First-principles data

Within DFT (r2SCAN), orthorhombic Ag3Zn in Pmmm, no. 47 is found to have a resistivity at 300 K of 4.0 μΩ cm.
Within DFT-PBEsol, cubic Zn2MgBa in Fm-3m, no. 225 is found to have a resistivity at 300 K of 65.8 μΩ cm.
tetragonal AgRhTi4 in P4/mmm, no. 123 was studied in DFT-PBEsol, where its resistivity at 300 K equals 23.9 μΩ cm.
rhombohedral AgIn3Au2 in R3m, no. 160 was studied in DFT-PBEsol, where its resistivity at 300 K equals 8.2 μΩ cm.
Nb3CoAl3Si2 in P-62m was studied in DFT-PBEsol, where its resistivity at 300 K equals 44.5 μΩ cm.
Within DFT (r2SCAN), tetragonal CuRu2Mo3 in P4/mmm, no. 123 is found to have a resistivity at 300 K of 20.3 μΩ cm.
hexagonal GaW4GeC2 in P-6m2, no. 187 was studied in DFT (r2SCAN), where its resistivity at 300 K equals 40.5 μΩ cm.
Within DFT-PBEsol, HfTaB2 in Amm2 is found to have a resistivity at 300 K of 12.4 μΩ cm.
Within DFT-PBEsol, tetragonal Pt3YB in P4mm, no. 99 is found to have a resistivity at 300 K of 9.9 μΩ cm.
Within DFT (r2SCAN), SrSi2 in P-3m1 is found to have a resistivity at 300 K of 25.2 μΩ cm.
tetragonal CuSrSi in P4/nmm, no. 129 (lattice parameters set to SrIrSi values) was studied in DFT-PBEsol, where its resistivity at 300 K equals 42.6 μΩ cm.
rhombohedral CoZrGe2Si2 in R3m, no. 160 was studied in DFT-PBEsol, where its resistivity at 300 K equals 20.9 μΩ cm.